Simulation summary

Compound & System & Method & Remark & Anisotropic ¹⁹⁵Pt hyperfine coupling constant b (A∥ = a + 2b) [MHz] \\
\hline
hexagonal gallium(III) nitride & substitutional Pt impurity at the Ga site, charge -1, spin 1, about C3v symmetry, nucleus: Pt with 4 N at 2.09 to 2.18 Å, part of the defect and with the most spin & DD-PBE0 on HSE06 geometries & transition-metal guests' couplings missed their lab check; the orbital term is left out, and may be large & -83.6 \\